Crystal, Space group, Method, Result
orthorhombic Ge4H11NO2Te, Pmn2_1, rVV10, electron effective mass 1.17 m_0
rhombohedral CdS4Sb2, R-3m, PET-MAD-S 1.6+D3(BJ) (machine-learned potential), formation energy per atom -0.46 eV/atom